DFT results

With MACE-MPA-0 (machine-learned potential), we obtain for corundum-type Ga2O3 a total energy with respect to the C2/m structure of 28.20 meV per atom.
Calculations on aluminum oxide (Al2O3) (R-3) with LDA yield a total energy with respect to the C2/m structure of 32.08 meV per atom.
With LDA, we obtain for bismuth sulfide (BiS2) (P-3m1) (remark: doubtful: it includes the strain energy of another functional's geometry) a total energy with respect to the C2/m structure of 219.0 meV per atom.
Calculations on hafnium zirconium oxide (HfZrO4) (Cmmm) with r²SCAN (remark: doubtful: it includes the strain energy of another functional's geometry) yield a total energy with respect to the C2/m structure of -19.67 meV per atom.
With GFN1-xTB (tight binding), we obtain for anatase TiO2 (I41/amd) a total energy with respect to the C2/m structure of 76.28 meV per atom.
Calculations on As2SeTe2 (R-3m) with PBE+D3 (remark: doubtful: it includes the strain energy of another functional's geometry) yield a total energy with respect to the C2/m structure of -74.47 meV per atom.
With r²SCAN, we obtain for MgZnO2 (P3m1) (remark: doubtful: it includes the strain energy of another functional's geometry) a total energy with respect to the C2/m structure of 6.17 meV per atom.
With MACE-MPA-0 (machine-learned potential), we obtain for β-WP2 a total energy with respect to the C2/m structure of -20.67 meV per atom.
Calculations on cubic perovskite BiFeO3 with PET-OMat-S (machine-learned potential) yield a total energy with respect to the C2/m structure of 198.0 meV per atom.
Calculations on SiGe (P63/mmc) with PET-MAD-S 1.6 (machine-learned potential) yield a total energy with respect to the C2/m structure of 490.7 meV per atom.
With r²SCAN, we obtain for tantalum oxide (Ta2O5) (Pbam) (remark: doubtful: it includes the strain energy of another functional's geometry) a total energy with respect to the C2/m structure of -40.54 meV per atom.
Calculations on niobium oxide (NbO2) (I4_1/amd) with MACE-MPA-0 (machine-learned potential) yield a total energy with respect to the C2/m structure of -26.09 meV per atom.